Calculated properties

Pt3AgRh4 in P2/m was studied in PET-OMat-S (machine-learned potential), where its lowest zone-center optical phonon frequency (negative if imaginary) equals 73.80 1/cm.
Within mBJ, stannite CdCu2SiTe4 is found to have a hole effective mass (harmonic mean over directions) of 0.324 m0.